Relaxed structures from a DFT study of these cases:
- HCl adsorbed on a full inhibitor layer of acetic acid (bound by AcOH + OH* → C2H3O2* + H2O; 0.7 per nm²) on methylated amorphous SiO2 (a model of SiOCH), with 2.8 Si-CH3 and 1.4 OH per nm²
- the reaction C2H3O2* + HCl → AcOH + Cl* at a full inhibitor layer of acetic acid (bound by AcOH + OH* → C2H3O2* + H2O; 0.7 per nm²) on methylated amorphous SiO2 (a model of SiOCH), with 2.8 Si-CH3 and 1.4 OH per nm²

They can include metastable forms and reference structures, such as a clean host or a free molecule. Learned potentials proposed many of the starting structures, and made any amorphous part.

A slab (C6ClH23O57Si29), relaxed in r2SCAN+rVV10 with the first 34 atoms held:
116
Lattice="12.0481 0 0 -0.1842 12.0409 0 0 0 27.5" pbc="T T F"
H 6.495 8.504 6
H 1.397 2.37 6.221
H 5.891 4.253 6.189
H 11.44 11.547 6.235
O 0.269 11.591 6.618
O 0.771 2.226 6.933
O 8.161 3.645 7.092
H 10.633 4.226 7.212
Si 6.606 3.958 7.436
Si 6.571 8.685 7.449
Si 0.771 0.764 7.654
O 7.192 10.182 7.743
H 2.94 4.14 7.884
Si 9.444 3.98 8.027
O 5.941 2.668 8.148
O 7.549 7.546 8.092
O 5.076 8.57 8.086
O 2.237 0.405 8.21
O 6.488 5.182 8.481
O 9.145 0.083 8.704
O 11.695 0.874 8.784
O 9.067 5.368 8.81
O 3.884 10.753 8.875
O 9.703 2.679 8.951
Si 7.654 6.183 8.968
Si 7.948 10.878 9
Si 3.326 0.06 9.347
Si 10.2 1.178 9.301
Si 4.285 9.267 9.312
O 8.806 9.659 9.647
O 2.968 8.441 9.835
O 6.863 11.426 10.101
O 5.329 9.28 10.562
O 2.308 11.819 10.685
Si 3.015 4.294 9.331
O 3.007 5.889 9.468
O 4.474 1.164 9.659
Si 5.366 2.514 9.667
O 4.385 3.746 9.99
O 1.804 3.591 10.152
O 7.306 6.458 10.517
Si 2.852 7.023 10.577
O 6.54 2.627 10.802
O 10.32 1.089 10.905
Si 9.2 9.481 11.215
O 1.409 6.793 11.288
O 11.729 3.258 11.544
O 10.675 10.022 11.499
O 4.137 7.029 11.579
Si 1.302 3.303 11.668
O 9.018 7.966 11.717
Si 7.086 11.466 11.715
Si 10.467 2.334 11.927
O 9.039 3.154 11.879
Si 4.969 8.4 11.92
Si 7.574 2.412 12.033
Si 7.674 7.09 11.951
Si 2.002 0.282 12.137
O 7.928 0.847 12.067
O 8.169 10.349 12.097
O 1.964 1.92 12.221
O 0.306 11.823 12.298
O 6.41 7.96 12.516
O 1.684 4.568 12.643
Si 1.153 6.112 12.742
O 5.856 11.267 12.742
Si 11.434 10.614 12.797
O 3.984 9.233 12.884
O 8.007 5.965 13.037
O 2.752 11.587 13.229
O 11.687 6.119 13.339
O 0.256 9.356 13.317
O 10.764 1.82 13.422
O 7.056 2.77 13.529
H 9.188 3.884 13.747
O 1.912 7.153 13.75
O 10.378 11.247 13.88
Si 3.35 10.273 13.965
Si 1.139 8.474 14.347
Si 5.951 11.25 14.409
Si 10.274 0.697 14.472
O 9.161 4.278 14.63
Si 8.494 5.772 14.58
H 7.064 9.13 14.678
O 8.745 1.024 14.822
H 8.271 10.402 14.753
O 6.198 0.737 14.92
Si 7.344 1.876 14.9
Si 11.3 6.446 14.919
O 2.279 9.465 14.888
O 9.717 6.794 14.97
C 7.261 10.137 15.05
O 4.524 10.714 14.957
O 0.98 0.063 15.272
H 6.222 5.49 15.439
O 0.054 7.834 15.388
H 11.436 4.137 15.732
C 7.097 6.071 15.73
H 6.827 7.129 15.691
O 11.06 0.929 15.909
H 0.902 5.027 16.01
C 11.859 5.095 16.033
C 0.296 0.565 16.129
H 7.214 10.114 16.141
C 7.204 2.782 16.486
H 6.294 3.381 16.522
H 11.113 8.975 16.464
H 8.061 3.417 16.691
H 7.351 5.834 16.763
H 11.562 5.301 17.063
H 7.13 2.027 17.272
Cl 10.467 9.781 17.254
C 0.739 0.878 17.519
H 1.746 0.503 17.679
H 0.713 1.959 17.667
H 0.045 0.434 18.232

A slab (C6ClH23O57Si29), relaxed in r2SCAN+rVV10 with the first 34 atoms held:
116
Lattice="12.0481 0 0 -0.1842 12.0409 0 0 0 27.5" pbc="T T F"
H 6.495 8.504 6
H 1.397 2.37 6.221
H 5.891 4.253 6.189
H 11.44 11.547 6.235
O 0.269 11.591 6.618
O 0.771 2.226 6.933
O 8.161 3.645 7.092
H 10.633 4.226 7.212
Si 6.606 3.958 7.436
Si 6.571 8.685 7.449
Si 0.771 0.764 7.654
O 7.192 10.182 7.743
H 2.94 4.14 7.884
Si 9.444 3.98 8.027
O 5.941 2.668 8.148
O 7.549 7.546 8.092
O 5.076 8.57 8.086
O 2.237 0.405 8.21
O 6.488 5.182 8.481
O 9.145 0.083 8.704
O 11.695 0.874 8.784
O 9.067 5.368 8.81
O 3.884 10.753 8.875
O 9.703 2.679 8.951
Si 7.654 6.183 8.968
Si 7.948 10.878 9
Si 3.326 0.06 9.347
Si 10.2 1.178 9.301
Si 4.285 9.267 9.312
O 8.806 9.659 9.647
O 2.968 8.441 9.835
O 6.863 11.426 10.101
O 5.329 9.28 10.562
O 2.308 11.819 10.685
Si 3.013 4.297 9.331
O 3.007 5.892 9.466
O 4.475 1.163 9.659
Si 5.364 2.515 9.667
O 4.383 3.746 9.99
O 1.803 3.596 10.154
O 7.306 6.459 10.517
Si 2.851 7.023 10.579
O 6.54 2.628 10.802
O 10.324 1.092 10.906
Si 9.2 9.479 11.213
O 1.41 6.791 11.292
O 10.678 10.019 11.489
O 11.732 3.264 11.553
O 4.14 7.028 11.576
Si 1.308 3.31 11.672
O 9.017 7.965 11.718
Si 7.089 11.465 11.715
Si 10.47 2.341 11.923
O 9.04 3.155 11.876
Si 4.97 8.398 11.919
Si 7.575 2.413 12.03
Si 7.674 7.088 11.952
Si 2.005 0.286 12.138
O 7.931 0.847 12.063
O 8.179 10.354 12.097
O 1.967 1.922 12.216
O 0.31 11.821 12.293
O 6.411 7.963 12.517
O 1.694 4.572 12.646
O 5.862 11.262 12.745
Si 1.162 6.118 12.754
Si 11.448 10.601 12.781
O 3.983 9.23 12.883
O 8.005 5.96 13.034
O 2.755 11.588 13.227
O 0.272 9.351 13.302
O 10.759 1.822 13.423
O 11.7 6.119 13.356
O 7.059 2.767 13.527
H 9.197 3.888 13.731
O 1.931 7.165 13.746
O 10.408 11.238 13.887
Si 3.351 10.272 13.961
Si 10.264 0.688 14.448
Si 1.138 8.472 14.357
Si 5.952 11.25 14.412
O 9.166 4.27 14.618
Si 8.501 5.766 14.575
H 8.265 10.369 14.698
O 8.738 1.005 14.814
H 7.03 9.123 14.772
O 6.192 0.739 14.916
Si 7.34 1.874 14.9
Si 11.304 6.471 14.936
O 2.267 9.488 14.89
O 9.714 6.795 14.961
O 4.525 10.708 14.955
C 7.267 10.148 15.064
O 1.036 0.513 15.164
H 6.235 5.446 15.44
O 0.064 7.839 15.39
H 11.418 4.152 15.734
C 7.097 6.049 15.725
H 6.802 7.099 15.676
O 11.013 0.886 15.93
C 0.316 0.766 16.092
H 0.879 5.035 16.054
C 11.836 5.106 16.054
H 7.271 10.204 16.156
C 7.211 2.777 16.487
H 6.286 3.351 16.538
H 8.052 3.435 16.681
H 7.355 5.827 16.761
H 11.517 5.303 17.08
H 7.174 2.018 17.272
H 9.844 0.494 17.38
C 0.739 0.996 17.502
H 1.815 0.879 17.586
H 0.439 2 17.81
H 0.226 0.295 18.162
Cl 9.158 0.058 18.39

A slab (C6H22O57Si29), relaxed in r2SCAN+rVV10 with the first 34 atoms held:
114
Lattice="12.0481 0 0 -0.1842 12.0409 0 0 0 27.5" pbc="T T F"
H 6.495 8.504 6
H 1.397 2.37 6.221
H 5.891 4.253 6.189
H 11.44 11.547 6.235
O 0.269 11.591 6.618
O 0.771 2.226 6.933
O 8.161 3.645 7.092
H 10.633 4.226 7.212
Si 6.606 3.958 7.436
Si 6.571 8.685 7.449
Si 0.771 0.764 7.654
O 7.192 10.182 7.743
H 2.94 4.14 7.884
Si 9.444 3.98 8.027
O 5.941 2.668 8.148
O 7.549 7.546 8.092
O 5.076 8.57 8.086
O 2.237 0.405 8.21
O 6.488 5.182 8.481
O 9.145 0.083 8.704
O 11.695 0.874 8.784
O 9.067 5.368 8.81
O 3.884 10.753 8.875
O 9.703 2.679 8.951
Si 7.654 6.183 8.968
Si 7.948 10.878 9
Si 3.326 0.06 9.347
Si 10.2 1.178 9.301
Si 4.285 9.267 9.312
O 8.806 9.659 9.647
O 2.968 8.441 9.835
O 6.863 11.426 10.101
O 5.329 9.28 10.562
O 2.308 11.819 10.685
Si 3.014 4.297 9.331
O 3.006 5.892 9.466
O 4.475 1.164 9.659
Si 5.365 2.515 9.667
O 4.384 3.747 9.99
O 1.804 3.593 10.154
O 7.305 6.458 10.517
Si 2.85 7.023 10.578
O 6.54 2.629 10.802
O 10.322 1.09 10.905
Si 9.199 9.48 11.215
O 1.408 6.791 11.291
O 11.731 3.261 11.549
O 10.674 10.022 11.498
O 4.139 7.028 11.576
Si 1.306 3.307 11.671
O 9.017 7.965 11.717
Si 7.087 11.466 11.714
Si 10.471 2.336 11.926
O 9.041 3.154 11.879
Si 4.97 8.397 11.919
Si 7.576 2.412 12.031
Si 7.675 7.088 11.95
Si 2.003 0.284 12.138
O 7.931 0.847 12.062
O 8.171 10.35 12.098
O 1.966 1.921 12.219
O 0.308 11.82 12.293
O 6.411 7.959 12.516
O 1.69 4.571 12.646
O 5.858 11.27 12.743
Si 1.159 6.117 12.752
Si 11.444 10.605 12.792
O 3.989 9.229 12.888
O 8.008 5.96 13.033
O 2.757 11.585 13.222
O 0.27 9.352 13.307
O 10.764 1.819 13.423
O 11.696 6.119 13.354
O 7.059 2.763 13.529
H 9.202 3.885 13.731
O 1.927 7.163 13.745
O 10.404 11.24 13.896
Si 3.35 10.271 13.962
Si 1.137 8.471 14.358
Si 5.948 11.251 14.409
Si 10.279 0.693 14.467
O 9.165 4.267 14.618
Si 8.502 5.763 14.573
H 7.038 9.122 14.718
H 8.264 10.379 14.716
O 8.745 1.003 14.812
O 6.199 0.736 14.926
Si 7.351 1.869 14.897
Si 11.305 6.468 14.934
O 2.272 9.48 14.891
O 9.713 6.791 14.966
O 4.523 10.713 14.956
C 7.26 10.137 15.051
O 1.04 0.37 15.188
H 6.229 5.453 15.425
O 0.064 7.835 15.392
H 11.417 4.149 15.729
C 7.096 6.044 15.721
H 6.811 7.097 15.684
O 11.044 0.922 15.923
H 0.881 5.03 16.044
C 11.838 5.101 16.048
C 0.329 0.754 16.082
H 7.235 10.152 16.144
C 7.231 2.77 16.49
H 6.308 3.347 16.552
H 8.078 3.423 16.676
H 7.349 5.806 16.754
H 11.523 5.297 17.076
H 7.196 2.008 17.273
C 0.784 1.111 17.459
H 1.844 0.902 17.564
H 0.59 2.171 17.632
H 0.204 0.555 18.197

A slab (C4ClH19O55Si29), relaxed in r2SCAN+rVV10 with the first 34 atoms held:
108
Lattice="12.0481 0 0 -0.1842 12.0409 0 0 0 27.5" pbc="T T F"
H 6.495 8.504 6
H 1.397 2.37 6.221
H 5.891 4.253 6.189
H 11.44 11.547 6.235
O 0.269 11.591 6.618
O 0.771 2.226 6.933
O 8.161 3.645 7.092
H 10.633 4.226 7.212
Si 6.606 3.958 7.436
Si 6.571 8.685 7.449
Si 0.771 0.764 7.654
O 7.192 10.182 7.743
H 2.94 4.14 7.884
Si 9.444 3.98 8.027
O 5.941 2.668 8.148
O 7.549 7.546 8.092
O 5.076 8.57 8.086
O 2.237 0.405 8.21
O 6.488 5.182 8.481
O 9.145 0.083 8.704
O 11.695 0.874 8.784
O 9.067 5.368 8.81
O 3.884 10.753 8.875
O 9.703 2.679 8.951
Si 7.654 6.183 8.968
Si 7.948 10.878 9
Si 3.326 0.06 9.347
Si 10.2 1.178 9.301
Si 4.285 9.267 9.312
O 8.806 9.659 9.647
O 2.968 8.441 9.835
O 6.863 11.426 10.101
O 5.329 9.28 10.562
O 2.308 11.819 10.685
Si 3.015 4.299 9.331
O 3.01 5.893 9.472
O 4.473 1.164 9.662
Si 5.366 2.515 9.67
O 4.384 3.746 9.989
O 1.803 3.597 10.15
O 7.306 6.463 10.516
Si 2.849 7.025 10.584
O 6.535 2.625 10.811
O 10.327 1.089 10.903
Si 9.205 9.478 11.211
O 1.408 6.794 11.295
O 11.73 3.264 11.546
O 10.686 10.021 11.471
O 4.136 7.034 11.584
Si 1.303 3.317 11.668
O 9.019 7.967 11.719
Si 7.095 11.466 11.715
Si 10.468 2.338 11.921
O 9.041 3.157 11.868
Si 4.968 8.404 11.92
Si 7.579 2.411 12.037
Si 7.673 7.092 11.953
Si 2.008 0.294 12.134
O 7.939 0.846 12.061
O 8.184 10.354 12.095
O 1.966 1.928 12.214
O 0.316 11.831 12.333
O 6.41 7.969 12.516
O 1.692 4.575 12.643
O 5.868 11.266 12.745
Si 1.161 6.122 12.759
Si 11.444 10.595 12.774
O 3.976 9.252 12.869
O 7.997 5.963 13.036
O 0.28 9.349 13.284
O 2.738 11.617 13.26
O 10.76 1.813 13.412
O 11.701 6.121 13.363
O 7.08 2.754 13.542
H 9.214 3.899 13.731
O 1.934 7.17 13.748
O 10.397 11.23 13.866
Si 3.353 10.281 13.961
Si 1.137 8.477 14.354
Si 5.965 11.244 14.412
Si 10.307 0.682 14.468
O 9.17 4.278 14.618
Si 8.501 5.771 14.576
H 7.037 9.106 14.734
H 8.272 10.356 14.707
O 8.777 0.995 14.835
O 6.229 0.726 14.93
Si 7.379 1.863 14.913
Si 11.3 6.48 14.942
O 2.264 9.5 14.883
O 9.709 6.808 14.952
O 4.531 10.716 14.95
C 7.269 10.123 15.053
H 6.232 5.458 15.44
O 0.058 7.855 15.384
C 7.103 6.045 15.734
H 6.819 7.099 15.711
H 11.435 4.167 15.769
Cl 11.451 0.878 16.134
H 0.871 5.079 16.102
C 11.828 5.134 16.077
H 7.256 10.151 16.146
C 7.264 2.763 16.503
H 6.367 3.38 16.554
H 8.136 3.38 16.702
H 7.364 5.797 16.763
H 11.488 5.338 17.095
H 7.185 2.004 17.285
